Calculated properties

formula & system & functional & remark & result \\
\hline
a free-standing (111) film of 2 cation layers cut from monoclinic (P21/c) ZrO2 & with 4 × (O replaced by 2 F) on each face per 49 Å² cell & r²SCAN+rVV10 & not checked against measurements & Δd_1,2/d_bulk (cation layers counted from the surface, average of both surfaces) 0.4 % \\
free-standing (100) slab of polar orthorhombic (Pca21) HfO₂ with 6 cation layers & polar axis: c, biaxial strain: -3%, adsorbates: none & r²SCAN+rVV10 & this method missed its lab check & Δd_1,2/d_bulk (cation layers counted from the surface, average of both surfaces) 1.8 %; Δd_2,3/d_bulk (cation layers counted from the surface, average of both surfaces) 0.8 %; Δd_3,4/d_bulk (cation layers counted from the surface, average of both surfaces) 0.5 % \\